RPA+ on HSE06's orbitals predicts that vacancy-mediated lithium diffusion on the zinc sublattice in zinc monosulfide (zinc-blende, 3- charge state) (remark: The guest and the vacancy have formal charges of one sign, so they may repel, and be kept together only by the definition; this method missed its lab check) has a migration barrier (in all three dimensions) of 1.15 eV. DFT-r2SCAN gives Pt migration by the vacancy mechanism in Al (Fm-3m) (fcc, on Al's site, paired with a vacancy of Al) a migration barrier (in all three dimensions) of 1.16 eV, a top of the highest hop in which the guest moves of 1.16 eV, an activation energy of diffusion of 1.79 eV, a vacancy formation energy of 0.79 eV and a solute-vacancy binding energy (positive if they attract) of 0.16 eV. RPA+ on HSE06's orbitals gives interstitial helium diffusion in zinc telluride (zinc-blende, neutral charge state) (remark: this method missed its lab check) a migration barrier (in all three dimensions) of 0.59 eV. CCSD(T) embedded in RPA+ predicts that interstitial hydrogen diffusion in tungsten(IV) sulfide (bulk 2H, 1+ charge state) (remark: The program warned of gap_may_close; The region's orbitals weren't clearly set apart from the rest in both structures, so the two regions may not be alike; The program warned of embedding_orbital_count_uncertain and gap_may_close; this method missed its lab check) has a migration barrier (within the (0 0 1) plane) of 0.33 eV. RPA+ on HSE06's orbitals gives interstitial titanium diffusion in magnesium monoxide (rock-salt, 2+ charge state, unpaired electrons: 2) (remark: In r2SCAN a form with the displaced host atom further from the guest, or the host further rearranged, lies up to 0.2 eV below the lowest compact form; this method missed its lab check) a migration barrier (in all three dimensions) of 0.99 eV. DFT-HSE06 predicts that interstitial zinc diffusion in boron nitride (P63/mmc, no. 194) (hexagonal, 2+ charge state) has a migration barrier (within the (0 0 1) plane) of 0.35 eV. CCSD(T) embedded in RPA+ predicts that vacancy-mediated nitrogen diffusion on the oxygen sublattice in hafnium(IV) silicate (zircon-type, 1- charge state) (remark: At the highest saddle the closed shell isn't the lowest electronic state; this method missed its lab check) has a migration barrier (along [0 1 0]) of 4.24 eV. DFT-r2SCAN predicts that vacancy-mediated tantalum diffusion on the titanium sublattice in titanium(IV) carbide (Fm-3m, no. 225) (rock-salt) (remark: The search reached its limit of time before it had tried every likely hop, so a lower path is likelier than usual; The C atoms round a vacancy of Ti can bond to each other in many ways, of which a search meets only some) has a migration barrier (in all three dimensions) of 6.93 eV and a top of the highest hop in which the guest moves of 6.93 eV. DFT-HSE06 predicts that interstitial antimony diffusion in SiGe (F-43m, no. 216) (ordered zinc-blende, 1+ charge state) (remark: In r2SCAN a form with the displaced host atom further from the guest, or the host further rearranged, lies up to 0.2 eV below the lowest compact form; In r2SCAN the search met a form with two or more host atoms on other elements' sites, 1.3 eV under the path's top) has a migration barrier (in all three dimensions) of 1.07 eV. DFT-r2SCAN gives Au migration by the interstitial mechanism in GaSb (F-43m) (zinc-blende, charge +1) a migration barrier (in all three dimensions) of 0.39 eV. RPA+ on HSE06's orbitals gives vacancy-mediated germanium diffusion on the indium sublattice in diindium trioxide (bixbyite, 2- charge state) (remark: this method missed its lab check) a migration barrier (in all three dimensions) of 2.18 eV. CCSD(T) embedded in RPA+ gives interstitial silicon diffusion in lanthanum sesquioxide (hexagonal, neutral charge state) (remark: r2SCAN's value in the smaller cell, where this and the later corrections are taken, differs from the larger cell's by 0.21 eV; this method missed its lab check) a migration barrier (within the (0 0 1) plane) of 1.09 eV.